Computed values

At the r2SCAN+rVV10 level, AlMe2(OiPr) adsorbed on bare cubic TaN(100), distorted (0.65 intact molecules per nm²) (remark: the thin slab distorts; the surface is metastable, as it has a lower form) shows a largest Δd(C-O) on adsorption of 0.028 Å.

At the r2SCAN+rVV10 level, dicobalt hexacarbonyl tert-butylacetylene adsorbed on bare W(110) (0.67 intact molecules per nm²) (remark: partly dissociated, with a bond stretched by over 18%) shows a largest Δd(C-O) on adsorption of 0.238 Å.